First-principles data

DFT-PBEsol predicts that LiThSb in #139 has a resistivity at 300 K of 33.1 μΩ cm.
DFT-PBEsol predicts that LiPt2Al in #123 has a resistivity at 300 K of 4.4 μΩ cm.